| Formula | Symmetry | System | Theory | Remark | Result |
|---|---|---|---|---|---|
| monoclinic ZrO2 | P21/c | Cd incorporated on the Zr sublattice (Cd_{Zr}), in its lowest form at each charge | DD-r²SCAN | not checked against measurements | lowest eigenvalue of the elastic dipole tensor in charge state 0 (positive for lattice expansion) 3.2 eV; intermediate principal elastic dipole component, charge 0 (sign convention: positive = expansive) 10.8 eV; P1 in the 0 charge state (elastic dipole principal values ordered P1 ≥ P2 ≥ P3, positive for dilatation of the crystal) 14.0 eV |
| clean Ge(100)-p(2×2) with buckled dimers | - | Cl atom (bonded to Ge of the surface) of reacted SiHCl3 (split into Cl2HSi (on Ge) and Cl (on Ge)), coverage 0.78 per nm² | HSE06 ΔSCF on r²SCAN+rVV10 geometries | its lab check passed, but had no case like this; other products may be lower | BE(Cl 2p3/2) relative to E_vac of the surface prior to adsorption (single-line experimental calibration) 203.09 eV |